First-principles data

Within HSE06 hybrid DFT, rhenium substituting for zirconium (ReZr) in PZT 50/50 (Pb2ZrTiO6) in R3m, #160 is found to have a max. stable charge state q of 3 e and a lowest stable charge state q of -2 e.